Computed values

With the RPA on formation and cohesion (on r2SCAN's orbitals), we obtain for hexagonal Li2O2 [P63/mmc] a RPA cohesive energy of 3.55 eV atom⁻¹ and a formation energy from exact exchange plus RPA correlation (EXX+RPA) of -1.604 eV atom⁻¹. Experimentally, it has a formation enthalpy of -151.7 kcal/mol (298 K).

With r2SCAN+U, we obtain for La2NiIrO6 [P21/c] an atomic volume of 12.4 Å^3/atom.

Calculations on Mn7Co [No. 229] with r²SCAN yield a mass per unit volume of 6.61 g/cm3, a decomposition energy (negative if stable) of 66 meV atom⁻¹, a cohesive energy of 3.44 eV atom⁻¹ and a density of states at the Fermi energy of 0.85 per eV per atom.

With r²SCAN, we obtain for NdCdIn2(100) surface [No. 123] a γ_surf of 0.92 J/m^2.

With PBEsol+DMFT at 600 K with a fixed double counting, paramagnetic, we obtain for Fe3Cu [No. 221] a paramagnetic DMFT band gap of 0.0 eV, a max. local √⟨m_z²⟩ (DMFT) of 2.46 Bohr magnetons and a largest persistent on-site moment along one axis in the paramagnetic DMFT solution of 1.96 Bohr magnetons.

With r2SCAN+rVV10, we obtain for Sr3Zr2O7 [No. 139] a formation energy of -3.51 eV atom⁻¹.

With r²SCAN, we obtain for CaFe6Ga6 [No. 71] an atomic volume of 14.4 Å^3/atom.

Calculations on Mn5Fe3(221) surface [No. 65] with r²SCAN yield a γ_surf of 2.01 J/m^2.

With r²SCAN, we obtain for VCo2Pd [R-3m] a mass per unit volume of 9.28 g/cm3, a decomposition energy (negative if stable) of 85 meV atom⁻¹, a cohesive energy of 4.63 eV atom⁻¹ and a density of states at the Fermi energy of 0.58 per eV per atom.

With r²SCAN, we obtain for LiLa2FeO6(10-11) surface [No. 148] a γ_surf of 1.11 J/m^2.

Calculations on tetragonal Ruddlesden-Popper Sr3Hf2O7 with r²SCAN yield a shear modulus of 86 GPa and a Young modulus of 216 GPa.

Calculations on CaNi4P3(102) surface [No. 123] (spin-unpolarized) with r²SCAN yield a γ_surf of 0.97 J/m^2.

With derived from r2SCAN and from AFQMC on cohesion (with the RPA's size correction), we obtain for silicon dicarbodiimide (Si(CN2)2) [No. 224] a cohesive energy density (CED) by auxiliary-field QMC of 0.2727 eV/Å³.

With HSE06 with spin-orbit coupling, we obtain for Ba2Ca2Sb2O [No. 139] a calculated band gap of 0.71 eV.

With GGA-PBEsol, we obtain for α-pentatantalum trisilicide [No. 140] a net spin moment of 0.00 μB/atom.

With PBEsol+DMFT at 600 K with a fixed double counting, paramagnetic, we obtain for Fe2Zn3 [No. 139] a paramagnetic DMFT band gap of 0.0 eV, a max. local √⟨m_z²⟩ (DMFT) of 2.35 Bohr magnetons and a largest persistent on-site moment along one axis in the paramagnetic DMFT solution of 1.94 Bohr magnetons.